| Crystal | Space group | System | Theory | Remark | Result |
|---|---|---|---|---|---|
| amorphous Si₃N₄ with 4.3×10¹⁴ cm⁻² NH₂ and 4.3×10¹⁴ cm⁻² NH | - | reaction ethanedithiol → C2H5S2* + H* (by S-H scission, opening one of the surface's Si-N bonds; ethanedithiol = 1,2-ethanedithiol), 1.16 nm² cell, gas at 10 Pa | transition-state theory on r2SCAN+rVV10 | this method missed its lab check on sticking probabilities; a lower path may exist; its edge-sharing tetrahedra may be unusually reactive; one patch of a glass that a learned potential made; the product can fall back, so it assumes a further step that takes 1 s; the slab has a lower form; with estimated vibrations | log10 of the net rate per site in s⁻¹, ignoring competing reactions (150 °C) -7.1; log10 of the net rate per site in s⁻¹, ignoring competing reactions (250 °C) -8.5; log10 of the net rate per site in s⁻¹, ignoring competing reactions (350 °C) -9.5; log10 of the net rate per site in s⁻¹, ignoring competing reactions (450 °C) -10.1 |
| α-PbO2-type TiO2 with 2 Nd for Ti and 1 O vacancy in 8 formula units | - | lowest arrangement found, stress-free | PBEsol | the same calculation in r2SCAN+rVV10 missed its lab check; the rutile cell is partly reconstructed; the α-PbO2-type cell is probably only metastable; the α-PbO2-type cell is partly reconstructed; these methods wrongly put other TiO2 phases below rutile; the α-PbO2-type cell's phonons weren't tested | energy relative to the rutile phase -144.0 meV per formula unit |
| Ti_5/θ-TaN(0001)-Ta (clean surface, Ta-terminated) | - | lowest form found, unreacted with the surface | PBEsol | the same calculation in r2SCAN+rVV10 missed its lab check | binding energy per atom against isolated adatoms (positive if bound) 0.21 eV; energy to detach one atom as an isolated adatom 0.37 eV; energy per atom relative to the bulk metal -0.06 eV; binding energy per atom against free atoms (positive if bound) 5.89 eV; energy to split into adsorbed clusters of 3 and 2 atoms 0.27 eV |
| individual Ag adatom at the Cu(111) B-step with triangular microfacets | - | - | PBEsol | the same calculation in r2SCAN+rVV10 missed its lab check on barriers | hopping barrier on the upper terrace 0.044 eV; hopping barrier along the step's foot 0.316 eV; barrier for descending the step by a hop, from its upper edge 0.446 eV; Ehrlich-Schwoebel barrier by a hop (descent saddle less terrace saddle) 0.395 eV; barrier for descending the step by exchange, from its upper edge 0.291 eV; Ehrlich-Schwoebel barrier by exchange (descent saddle less terrace saddle) 0.240 eV |
| monoclinic hafnium oxide | P2₁/c | C_O, charge -1, spin 1/2, on the O site with 4 Hf at a mean 2.20 Å, about C1 symmetry, nucleus: O with 4 Hf at 2.12 to 2.29 Å, 2.68 Å from the atom with the most spin | DD-PBE0 on HSE06 geometries | this charge is never the stable one | isotropic ¹⁷O hyperfine coupling a -17.9 MHz; axial ¹⁷O hyperfine coupling b (A∥ = a + 2b) -5.37 MHz; quadrupole coupling eQVzz/h of ¹⁷O -0.76 MHz; net spin on the atom (in its Voronoi cell) 0.035 electrons |
| one Li atom on free-standing graphene with a four-atom hole (one C and its three neighbours) | - | where it lands | r2SCAN+rVV10 | this method missed its lab check | distance from the sheet's mid-plane 0.85 Å |
| aqueous-phase [TiF₃(H₂O)₃]+ | - | distorted octahedral, singlet | ωB97M-V/SMD//B3LYP-D4 with no outer waters | - | HOMO energy -12.974 eV; LUMO energy (may be a diffuse state) -0.813 eV; continuum solvation energy -384.4 kJ/mol; dipole moment (about the center of mass) 14.84 D |
| bare a-InGaZnO₄ surface | - | surface In atom (bonded to 3 O, and to F of the adsorbate; 0.7 Å below the adsorbate-free surface's top heavy atom) beside reacted NF3 (split into NO (with O from the slab, on O), F (on In and Zn) and 2 × F (on Ga)), coverage 0.86 per nm² | PBEsol ΔSCF on r2SCAN+rVV10 geometries | its lab check passed, but had no case like this; one small patch, and a learned potential made the glass; its calibration, in a metal, may not carry over; other products may be lower | core-level In 3d5/2 binding energy (from the vacuum level of the adsorbate-free surface, calibrated to one measured line) 451.04 eV |
| clean Mo(110) | - | N atom (bonded to 2 C and Hf, and to Mo of the surface; one of 3 alike) of intact adsorbed Hf(NMe2)4, coverage 0.89 per nm² | PBEsol ΔSCF on r2SCAN+rVV10 geometries | not checked against measurements | core-level N 1s binding-energy shift (relative to N bonded to 2 C and Hf in gaseous Hf(NMe2)4, after adding the adsorbate-free surface's work function) 0.47 eV |
| clean W(110) | - | reaction HfCl4 → HfCl3* + Cl* at a full inhibitor layer of methanesulfonic acid (bound by MeSO3H → CH3SO3* + ½ H2; 6.1 per nm²), less one molecule per cell,, 1.48 nm² cell, gas at 10 Pa | transition-state theory on optB88-vdW//r2SCAN+rVV10 | not checked against measurements; from a constrained structure, not a true saddle; the inhibitors move aside, over an unknown barrier; the product can fall back, so it assumes a further step that takes 1 s; the top may be a constrained point on the way into the layer; with estimated vibrations | log10 of the net rate per site in s⁻¹, ignoring competing reactions (150 °C) 0.6; log10 of the net rate per site in s⁻¹, ignoring competing reactions (250 °C) -1.7; log10 of the net rate per site in s⁻¹, ignoring competing reactions (350 °C) -3.6 |
| 4H-SiC | P63mc | vacancy of Si next to interstitial H, 4H polytype, charge -1, spin 1, on the hexagonal site of Si, about C3v symmetry, nucleus: C with 4 Si at 1.88 to 1.90 Å, 2.97 Å from the atom with the most spin, mean of 3 alike | PBEsol on HSE06 geometries | - | isotropic ¹³C hyperfine coupling a 4.33 MHz; axial ¹³C hyperfine coupling b (A∥ = a + 2b) 1.43 MHz; net spin on the atom (in its Voronoi cell) 0.026 electrons |
| H/Si(001)-(2×1) | - | reaction SnH4(g) + H* → SnH3* + H2(g) (exchange with a surface group; the two bonds swap partners) at a surface Ge atom next to Ge, 2.36 nm² cell | ωB97M-V//r2SCAN+rVV10 | not checked against measurements | activation barrier (from the adsorbed state) 2.19 eV; transition-state energy (relative to the separated reactants) 1.88 eV; reverse barrier (from the adsorbed products) 2.58 eV; overall barrier (largest rise from any state to a later one, desorption included) 2.19 eV |
| Mo substituting for Si at the (011) twin boundary in C54 TiSi2 | - | 0.88 solute atoms per nm², with a the shortest axis and c the longest | r2SCAN + Landauer transport | this method missed its lab check on pure metals' clean boundaries; may not be converged | specific resistance added to the clean boundary's 0.263 fΩ m²; specific resistance 1.09 fΩ m²; mean electron reflection probability 40.0 %; Landauer conductance per area 0.3672 ×10¹⁵ S/m² |
| gaseous NbO(OMe)3⁻ | - | doublet, anion of: trimethoxooxoniobium | ωB97X-D3(BJ) | - | Hirshfeld charge on the Nb atom 0.72 e; Hirshfeld charge on the lone O on the central Nb -0.55 e; least positive Hirshfeld charge on one methoxo ligand -0.39 e; most positive Hirshfeld charge on one methoxo ligand -0.38 e; Hirshfeld spin population on the Nb atom 0.78; Hirshfeld spin population on the lone O on the central Nb 0.03 |
| reaction Al(hfac)Cl2* → Al(hfac)Cl* + Cl* on Al-terminated θ-CuAl2(001) | - | hfac: hexafluoroacetylacetonate | harmonic transition-state theory on RPBE//rev-vdW-DF2 | - | log10 of the forward rate constant in s⁻¹ (200 °C) 8.4; log10 of the forward rate constant in s⁻¹ (300 °C) 9.1; log10 of the forward rate constant in s⁻¹ (400 °C) 9.7; log10 of the backward rate constant in s⁻¹ (300 °C, per site at unit coverages) 5.4; log10 of the reaction probability per collision from the gas (300 °C) -3.3 |
| Si(001)-(2×1) with H on the surrounding sites and one As atom in the nearest non-bonded equivalent top-layer site | - | reaction SiH2Cl2(g) → SiH2Cl* + Cl* (dissociative adsorption) at the two atoms of one dimer (bare Si and bare Si), no H on As, 2.36 nm² cell | rev-vdW-DF2//r2SCAN+rVV10 | not checked against measurements | adsorption energy before reaction (negative if bound) -0.42 eV; reaction energy (from the separated reactants to the product) -2.26 eV |
| (010) slab in vacuum with 5 cation layers cleaved from bulk θ-Al₂O₃ (space group C2/m) | - | indexed on a 11.8 × 2.9 × 5.6 Å cell, bare | r2SCAN+rVV10 | not checked against measurements; it may have no barrier to the lower form; only metastable; the k-mesh can miss a band edge | ionisation energy (face with the higher vacuum level) 6.57 eV; ionisation energy (face with the lower vacuum level) 5.64 eV; electron affinity (face with the higher vacuum level) 3.68 eV; electron affinity (face with the lower vacuum level) 2.75 eV; calculated band gap (counting any surface states) 2.90 eV |
| Si substituting for Zn, with H added, near the a-Al₂O₃/a-InGaZn₄O₇ interface | - | 2.6 Å into the amorphous InGaZn4O7 from interface 1 | TASK | one site in one model; a metastable level in HSE06; the same calculation in HSE06 missed its lab check | transition level above valence band of amorphous InGaZn4O7 (+2/+1) 1.01 eV |
| gaseous Rh(cyclo[CH2CH2CHCHCH2CHCHCH])Cp | - | - | ωB97M-V//ωB97X-D3(BJ) | - | ground-state spin multiplicity 2 |
| amorphous phase of In-Ga-Zn-O with 1:1:2 cation stoichiometry | - | Ga atom (bonded to 4 O; 3.71 Å from the defect) at interstitial H (charge -1; as H on metal; nearest metals Zn at 1.5 Å, In at 2.0 Å, In at 3.3 Å, Zn at 3.6 Å and In at 3.7 Å) | r²SCAN | such values missed their lab check; a learned potential made the glass; usually not the lowest form at this charge; includes a lasting rearrangement of the glass | quadrupole coupling C_Q of ⁷¹Ga 11.8 MHz; field-gradient asymmetry η 0.83 |
| AlCl3 adsorbed on GaN(10-10), with one F on each top Ga and one H on each top N | - | coverage 1.01 per nm², intact | r2SCAN+rVV10 | at best metastable, as a reacted form is lower in r2SCAN+rVV10 | shortest bond from adsorbate Al to surface F 1.82 Å; shortest hydrogen bond (N-H···Cl, from the surface's H to the acceptor) 2.57 Å; largest change in Al-Cl bond length on adsorption 0.062 Å |
| isolated neutral Cl–Os atom pair | - | lowest electronic state found, relative to the separate atoms | scalar-relativistic LDA | not checked against measurements | interaction energy (0.7 Å apart) 569.1 eV; interaction energy (0.8 Å apart) 342.5 eV; interaction energy (0.9 Å apart) 207.5 eV |
| beta-ZrF₄ (100) | - | ligand transfer F* + AlCl3 → Cl* + AlFCl2, which hands Cl to a top Zr atom (originally bonded to 6 F), 1.54 nm² cell | transition-state theory on HSE06-D3(BJ)//r2SCAN+rVV10 | r2SCAN+rVV10 missed its lab check on barriers; a higher saddle may lie on the way; a lower path may exist; the products lie above the transition state | log10 of the rate constant of crossing the barrier in s⁻¹ (from the adsorbed state, 150 °C) 11.8; log10 of the rate constant of crossing the barrier in s⁻¹ (from the adsorbed state, 250 °C) 12.0; log10 of the rate constant of crossing the barrier in s⁻¹ (from the adsorbed state, 350 °C) 12.1 |
| (11-21) twin–matrix interface in MoP (structure type WC) | - | - | r²SCAN | not checked against measurements | grain boundary energy 1.093 J/m²; excess volume per area 0.07 Å |